At the RPBE level, In2Al5As7 (space group I-4m2, #119) ((110) in-plane biaxial strain of -1.5%) shows a calculated lowest direct bandgap of 1.310 eV.

At the PBE level, ZnS (space group P3m1, #156) (shear strain of +6.75% between the [1-100] and [11-20] directions) shows a calculated lowest direct bandgap of 1.847 eV. Experimentally, unstrained ZnS (zincblende, F-43m) has a band gap of 3.54 eV (300 K, direct).

According to GW (G0W0 from PBE), sellaite (MgF2) ((001) in-plane biaxial strain of -2.4%) has a calculated lowest direct bandgap of 11.56 eV. In the lab, unstrained MgF2 (P42/mnm) shows a band gap of 12.2 eV.

According to GLLB-SC, ordered Ge0.125Si0.875 (space group P-43m, #215) (ε_[111] = -1%, uniaxial) has a calculated lowest direct bandgap of 0.631 eV.

According to RPBE, LaYAl2O6 (space group I-42m, #121) (ε_[001] = -1%, uniaxial) has a calculated lowest direct bandgap of 3.850 eV.

According to LDA, PbHgS2 (space group P3m1, #156) has a calculated lowest direct bandgap of 0.879 eV.

According to PBE, a 2D sheet of WSSe (biaxial in-plane strain ε = +1%) has a calculated lowest direct bandgap of 1.577 eV.

At the PBEsol level, rock salt MgSe shows a calculated lowest direct bandgap of 2.514 eV. Measurements on MgSe (zincblende, F-43m) find a band gap of 4.0 eV.